DFT results

compound, space group, lab value, method, result
MoRbF4, "P4/mbm, #127", -, DFT (r2SCAN), ρ 4.15 g/cc; cohesive energy Ec 4.42 eV atom⁻¹
PtPdI4, "P21, #4", -, rev-vdW-DF2, ρ 7.02 g/cc; decomposition energy (negative if stable) 8 meV/atom
BeBaSi, "P63/mmc, #194", -, r²SCAN+rVV10, ρ 4.00 g/cc; decomposition energy (negative if stable) 127 meV/atom; cohesive energy Ec 3.89 eV atom⁻¹; N(EF) 0.34 per eV per atom
FeNbTe2, P21/c, -, r²SCAN+rVV10, ρ 7.05 g/cc; decomposition energy (negative if stable) 50 meV/atom; cohesive energy Ec 4.54 eV atom⁻¹; N(EF) 0.27 per eV per atom
potassium beryllium fluoroborate, "R32, #155", density 2.4 g/cm³ (single crystal), DFT (r2SCAN), ρ 2.44 g/cc; decomposition energy (negative if stable) -26 meV/atom; cohesive energy Ec 5.81 eV atom⁻¹
La2Sr3I12, "P6/m, #175", -, r²SCAN+rVV10, ρ 3.04 g/cc; decomposition energy (negative if stable) 109 meV/atom; cohesive energy Ec 3.62 eV atom⁻¹
LuRh5Zn4, Cmmm, -, DFT (r2SCAN), ρ 11.06 g/cc; decomposition energy (negative if stable) 21 meV/atom; cohesive energy Ec 4.29 eV atom⁻¹; N(EF) 0.42 per eV per atom
WLi2Cl6, "P-1, #2", -, r²SCAN+U, ρ 3.19 g/cc; decomposition energy (negative if stable) 88 meV/atom
ScP2, "P21/c, #14", -, DFT (r2SCAN), ρ 3.47 g/cc; decomposition energy (negative if stable) 84 meV/atom; cohesive energy Ec 4.64 eV atom⁻¹; N(EF) 0.05 per eV per atom
RbKO, R-3m, -, DFT (r2SCAN), ρ 3.29 g/cc; decomposition energy (negative if stable) 4 meV/atom; cohesive energy Ec 2.59 eV atom⁻¹
OsUKO6, "F-43m, #216", -, DFT (r2SCAN), ρ 7.18 g/cc; decomposition energy (negative if stable) 60 meV/atom; cohesive energy Ec 5.74 eV atom⁻¹
high-temperature tetragonal NiLa2O4, -, "NiLa2O4 (Fmmm): density 7.02 g/cm³ (powder, 298 K, from literature cell parameters, X-ray density)", r²SCAN+U, ρ 7.04 g/cc; decomposition energy (negative if stable) 16 meV/atom
TiCu4Se4, "P-43m, #215", -, DFT (r2SCAN), ρ 5.80 g/cc; decomposition energy (negative if stable) 6 meV/atom; cohesive energy Ec 3.95 eV atom⁻¹
distrontium germanide, "Fm-3m, #225", -, DFT-PBE, ρ 3.63 g/cc; decomposition energy (negative if stable) 23 meV/atom; cohesive energy Ec 2.83 eV atom⁻¹
TaTiLaO6, "C2, #5", -, DFT (r2SCAN), ρ 6.49 g/cc; decomposition energy (negative if stable) 16 meV/atom; cohesive energy Ec 7.20 eV atom⁻¹
Al3AgTe5, "C2, #5", -, DFT (r2SCAN), ρ 4.82 g/cc; decomposition energy (negative if stable) 8 meV/atom; cohesive energy Ec 3.28 eV atom⁻¹
AlBe4Cu, "F-43m, #216", -, DFT (r2SCAN), ρ 3.70 g/cc; decomposition energy (negative if stable) 6 meV/atom; cohesive energy Ec 3.87 eV atom⁻¹; N(EF) 0.12 per eV per atom
RhMnTlSe3, "R3m, #160", -, DFT (r2SCAN), ρ 7.04 g/cc; decomposition energy (negative if stable) 30 meV/atom; cohesive energy Ec 3.68 eV atom⁻¹
InVO4, I-4, InVO4 (phase not stated): density 4.61 g/cm³ (crystalline phase), DFT-PBE, ρ 2.64 g/cc; decomposition energy (negative if stable) 89 meV/atom; cohesive energy Ec 5.33 eV atom⁻¹
OsTiBiO6, "P312, #149", -, DFT (r2SCAN), ρ 7.84 g/cc; cohesive energy Ec 5.48 eV atom⁻¹
Rh2PtO4, "P2/m, #10", -, DFT (r2SCAN), ρ 9.78 g/cc; decomposition energy (negative if stable) 90 meV/atom; cohesive energy Ec 4.72 eV atom⁻¹; N(EF) 0.50 per eV per atom
AlRe, "P4/nmm, #129", -, DFT (r2SCAN), ρ 12.55 g/cc; decomposition energy (negative if stable) -25 meV/atom; cohesive energy Ec 5.93 eV atom⁻¹; N(EF) 0.15 per eV per atom
B8O11Cl2, "Cmc21, #36", -, DFT (r2SCAN), ρ 2.93 g/cc; decomposition energy (negative if stable) 41 meV/atom; cohesive energy Ec 6.29 eV atom⁻¹
NaSCN, Pnma, "density 1.73 g/cm³ (rhombic, 293 K)", DFT (r2SCAN), ρ 1.79 g/cc; decomposition energy (negative if stable) 60 meV/atom; cohesive energy Ec 4.56 eV atom⁻¹